{"compound": "PtMo5Nb6 (001) surface", "space_group": "#71", "system": "13.5 Å thin film", "method": "PET-OMat-S (machine-learned potential)", "surface energy σ [J/m^2]": 2.7}